{"compound": "monoclinic IOF3", "space_group": "Cm, No. 8", "method": "r2SCAN+rVV10", "volume [Å3/atom]": 15}
{"compound": "cubic SmLiSe2", "space_group": "Fd-3m, No. 227", "method": "PBE", "volume [Å3/atom]": 24}